With r2SCAN meta-GGA, we obtain for Ti₅WC₆ [C2/m, No. 12] a formation energy per atom of -0.9 eV per atom.
With r2SCAN meta-GGA, we obtain for A15 Ti₃Pd a formation energy per atom of -0.3 eV per atom.
Calculations on CeZr₇O₁₆ [P1, No. 1] with r2SCAN meta-GGA yield a formation energy per atom of -3.7 eV per atom.
Calculations on ThBr₃Cl [C2/m, No. 12] with r2SCAN+rVV10 yield a formation energy per atom of -2.1 eV per atom.
Calculations on Rb₂VBr₄ [I4/mmm, No. 139] with r2SCAN+U+rVV10 yield a formation energy per atom of -1.7 eV per atom.
Calculations on Ta4CoCu [P4/mcc] with r2SCAN meta-GGA yield a formation energy per atom of -0.1 eV per atom.
With r2SCAN meta-GGA, we obtain for SrLuCuSe₂S [Cmcm, No. 63] a formation energy per atom of -1.8 eV per atom.
With r2SCAN meta-GGA, we obtain for Pd₃CuAu₂ [Cmmm, No. 65] a formation energy per atom of -0.1 eV per atom.